Compound, Case, Functional, Remark, Reverse barrier from the adsorbed products [eV], Effective energy barrier including the desorption step (largest climb from any state to any later state) [eV]
otherwise H-terminated Si(110), "reaction I* + H* → HI(g) (recombinative desorption) at two bonded surface atoms (Si-I and Si-H), 1.25 nm² cell", rev-vdW-DF2//r²SCAN+rVV10, r2SCAN+rVV10 missed its lab check on barriers; other bonds change too, 0.21, 3.10